Computed values

compound & symmetry & functional & result \\
\hline
MoCu & Amm2 & r2SCAN meta-GGA & V/N 14 A^3/atom \\
ordered Ba0.75Sr0.25Mg & Im-3m & vdW-DF3-opt2 & density of states N(E) averaged over approximately E_F ± 0.4 eV 0.957 states/eV per atom; E_mix (ref. BaMg and SrMg, both Pmma) 3.629 meV per atom \\